DFT results

Q: What does r2SCAN meta-GGA give for a Ga atom (bonded to 4 O; 3.94 Å from the defect) (the lower in coupling of 2 such) at an O vacancy (charge +2; the missing O was bonded to 3 Ga; nearest metals Ga at 2.1 Å, Ga at 2.6 Å, Ga at 2.7 Å, Ga at 2.9 Å and Ga at 3.8 Å) in amorphous Ga-Zn-O with Ga:Zn = 5:1 (remark: such values missed their lab check; a learned potential made the glass; includes a lasting rearrangement of the glass)?
A: The ⁷¹Ga quadrupole coupling constant (C_Q) is 15.0 MHz and the electric field gradient asymmetry parameter is 0.65.

Q: What does r2SCAN meta-GGA give for a Ga atom (bonded to 4 O; 3.64 Å from the defect) at an O vacancy holding one H (charge +1; as H on metal; the missing O was bonded to 1 In and 2 Ga; nearest metals Ga at 1.9 Å, Ga at 2.1 Å, In at 2.2 Å, Ga at 3.6 Å and Ga at 3.6 Å) in amorphous In-Ga-O with In:Ga = 1:5 (remark: such values missed their lab check; a learned potential made the glass)?
A: The ⁷¹Ga quadrupole coupling constant (C_Q) is 32.0 MHz and the electric field gradient asymmetry parameter is 0.69.